Calculated properties

According to DFT (r2SCAN), KTlSeO4 (Cmcm, no. 63) has a ⟨V_Bader⟩(K) of 20.3 Å3, a ⟨V_Bader⟩(Tl) of 30.1 Å3, a ⟨V_Bader⟩(Se) of 8.4 Å3 and a ⟨V_Bader⟩(O) of 18.1 Å3. According to r²SCAN+rVV10, Rb2BaPaS4 (P2/m, no. 10) has an electron DOS mass mde of 1.8 m0, an effective density of states in the conduction band at 300 K of 6.3e+19 cm^-3, an energy difference from the first conduction band to the next with the same spin of 0.02 eV, an energy offset to the CBM of the other spin channel of 0.19 eV, a hole effective mass of 24 m0 and a density-of-states mass md* for holes of 7.9 m0.